Simulation summary

HfZrO4 in P-1, Hf vacancy
functional: r2SCAN with HSE06 band edges
remark: further charges may be stable
(0/3-) charge transition level above the VBM: 1.83 eV
(0/3-) charge transition level below the CBM: 3.55 eV
(3-/4-) charge transition level above the VBM: 1.99 eV
(3-/4-) charge transition level below the CBM: 3.39 eV

Ag2 Ba1 S2 Se2 Sn1(100) slab in C2, top layer Ag, then SeS, from the bulk band edges
functional: r2SCAN+rVV10
VBM depth below vacuum: 4.7 eV

pyrite-type RuSe₂, substitutional O on the Se site (O_Se), at the chemical potential limit most favorable to the defect
functional: r2SCAN with HSE06 band edges
remark: further charges may be stable
formation energy (EF = Eg/2): 1.88 eV

wurtzite-derived Zn₃WN₄, missing N atom (v_N), on the 2a site, fractional coordinates 0, 0.14, 0.62
functional: r2SCAN with HSE06 band edges
remark: further charges may be stable
zero-phonon line energy E_ZPL for capture of a hole by the defect with charge 0: 2.37 eV
relaxation energy E_rel (hole capture, initial charge 0): 0.50 eV
average phonon energy for hole capture in charge state 0: 59 meV
lower limit on the Huang–Rhys factor for hole capture by a center of charge 0: 8.4
classical nonradiative hole-trapping barrier (defect charge 0 before capture): 1.76 eV
free-to-bound emission peak (radiative hole capture, initial q = 0): 1.87 eV

nickel silicide (NiSi) in Pmmn, dilute Sc solute
functional: r2SCAN meta-GGA
remark: it replaces Si
ΔH_sol at saturation: 2.43 eV
ΔV on adding the solute: 8.6 Å³ per solute atom

copper cobalt gallium sulfide (CuCo₄GaS₈) in F4̄3m, (100) face, top layer half a plane of Cu, then 2 S
functional: r2SCAN meta-GGA
average surface formation energy: 0.76 J/m^2
energy of filled surface states above the top of the valence band: 0.28 eV
energy of the lowest unoccupied surface state below the CBM: 0.13 eV
mean tensile surface stress τ (in-plane average): 0.2 N/m

Mo2 O11 P2 in Pnma, substitutional N on the O site (N_O), Wyckoff 4c, x = 0.41, y = 0.25, z = 0.86
functional: r2SCAN with HSE06 band edges
(+/0) charge transition level above the VBM: 0.41 eV
(+/0) charge transition level below the CBM: 3.81 eV
(0/-) charge transition level above the VBM: 2.21 eV
(0/-) charge transition level below the CBM: 2.01 eV

olivine FePO₄(010) slab in Pnma, top layer O, then FePO₂
functional: r2SCAN+U
outward shift δz of outer O atoms with respect to mid-slab: 0.02 Å

rhombohedral Sb2Te3 in R-3m, (0001) surface, ending in Te over Sb, from the bulk band edges
functional: HSE06 hybrid DFT
EA: 4.3 eV

AgTiO(AsO4) in C2/c, (110) surface, ending in O over AgOAs, from the bulk band edges
functional: HSE06 hybrid DFT
EA: 4.6 eV

gallium phosphide (GaP), vacancy-N pair (v_P–N_P)
functional: HSE06 hybrid DFT
remark: N_P–v_P can rearrange into a lower defect
metastable (0/-) charge transition level above the VBM: 1.03 eV
metastable (0/-) charge transition level below the CBM: 1.21 eV
metastable (-/2-) charge transition level above the VBM: 2.00 eV
metastable (-/2-) charge transition level below the CBM: 0.24 eV

sodium magnesium sulfide (Na₆MgS₄) in P6₃mc, substitutional Ca on the Na site (Ca_Na), 6c site (0.47, 0.53, 0.33), most favorable growth conditions for this defect
functional: r2SCAN with HSE06 band edges
formation energy at the VBM for charge state +1: -2.22 eV
formation energy at the VBM for charge state 0: 1.27 eV

hafnium iron silicide (HfFeSi) in Pnma, (101) face, top layer HfSi, then Hf
functional: r2SCAN meta-GGA
workfunction: 3.9 eV

CsNa8B21O36 in I-4, O vacancy, site 8g at 0.1 0.79 0.96
functional: HSE06 hybrid DFT
remark: further charges may be stable
(2+/0) charge transition level above the VBM: 3.84 eV
(2+/0) charge transition level below the CBM: 2.71 eV

Mg2GaPN4 in Pmn21, Co on Mg's site, in the growth that favours it most
functional: r2SCAN with HSE06 band edges
formation energy at the VBM for charge state +2: 0.43 eV
formation energy at the VBM for charge state +1: 0.25 eV
formation energy at the VBM for charge state 0: 1.45 eV
formation energy at the VBM for charge state -1: 4.99 eV
formation energy at the VBM for charge state -2: 9.60 eV

Y2O3 in Ia-3, Pt migration by the interstitial mechanism, bixbyite, charge 0
functional: HSE06 hybrid DFT
3D migration energy barrier Em: 1.62 eV

WMn2B4 in Immm, Mn and W on each other's sites, charge: 0
functional: r2SCAN meta-GGA
antisite pair formation energy (nearby sites): 0.51 eV

iron telluride (FeTe₂) in Pa3̄, (100) face, top layer Te, then Fe
functional: r2SCAN meta-GGA
half the trace of the surface stress tensor (tensile positive): 0.7 N/m

chalcopyrite ZnSnP₂ in I4̄2d, neutral missing Sn atom (v_Sn), Sn-rich growth conditions
functional: r2SCAN meta-GGA
remark: ends as P on Sn's site beside a vacancy of P
formation energy: 2.1 eV

strontium aluminum selenide (SrAl₂Se₄) in Cccm, substitutional Si on the Al site (Si_Al)
functional: r2SCAN+rVV10 with HSE06 band edges
remark: further charges may be stable
zero-phonon line energy E_ZPL for capture of a hole by the defect with charge 0: 2.83 eV
relaxation energy E_rel (hole capture, initial charge 0): 0.75 eV
average phonon energy for hole capture in charge state 0: 22 meV
lower limit on the Huang–Rhys factor for hole capture by a center of charge 0: 33.6
classical nonradiative hole-trapping barrier (defect charge 0 before capture): 1.45 eV
free-to-bound emission peak (radiative hole capture, initial q = 0): 2.08 eV

Zr-V compound ZrV₂ in P6₃/mmc, (101̄0) face, top layer Zr₂V, then 2 V
functional: r2SCAN meta-GGA
outward shift δz of outer Zr atoms with respect to mid-slab: -0.12 Å
outward shift δz of outer V atoms with respect to mid-slab: -0.04 Å

LaSi2P6 in Cmc21, Ge on P's site, site 4a at 0 0.08 0.72
functional: r2SCAN with HSE06 band edges
(0/-) charge transition level above the VBM: 0.14 eV
(0/-) charge transition level below the CBM: 1.32 eV

Er3CuSnS7 in P63, V on Sn's site, in the growth that favours it most
functional: r2SCAN with HSE06 band edges
formation energy at the VBM for charge state +1: 0.35 eV
formation energy at the VBM for charge state 0: 1.22 eV
formation energy at the VBM for charge state -1: 2.44 eV
formation energy at the VBM for charge state -2: 4.99 eV
formation energy at the VBM for charge state -3: 6.97 eV

Y-Ni-Al compound YNiAl₂ in Cmcm, (010) face, top layer Y, then 2 Al
functional: r2SCAN meta-GGA
surface energy: 1.4 J/m^2